With r²SCAN+rVV10, we obtain for the reaction Hf-O + NH3 → Hf-NH2 + H-O of one molecule with one Hf-O bond in amorphous Hf2Si2O5N2 (mean over 3 typical bonds) (remark: barely checked against measurements; a learned potential made the glass; probably about 0.2 eV too low, to judge by coupled cluster on molecules; the search is unsure in glasses with a metal; at some sites the attacked bond doesn't fully break) an energy of the activated complex relative to the free gas and the bare glass of 1.73 eV. With r²SCAN+rVV10, we obtain for the reaction Ge-S + H2 → Ge-H + H-S of one molecule with one Ge-S bond in GeS2 with an amorphous structure (attack at the Ge of one GeS4 unit, 2.22 Å bond taken as typical, leaving S shared by 2 Ge with a bridging angle of 106°) (remark: barely checked against measurements; a learned potential made the glass; probably about 0.2 eV too low, to judge by coupled cluster on molecules) an energy of the activated complex relative to the free gas and the bare glass of 1.98 eV and a reaction barrier measured from the molecule's most stable state beside the bond of 2.06 eV. With r²SCAN+rVV10, we obtain for the etch step (*O)3SiCl + HCl(g) + H2O(g) → (*O)2SiCl2 + *OH + H2O(g) (HCl breaking the Si-O back bond, with H2O as the proton's relay) on α-cristobalite SiO2(101) surface with 4.9 single silanols/nm² (in-plane cell area of 1.63 nm²) (remark: this method missed its lab check on barriers; a higher saddle may lie on the way; a lower path may exist) a relative TS energy (separated reactants = 0) of 0.82 eV and an E_a,rev (from adsorbed products) of 0.35 eV.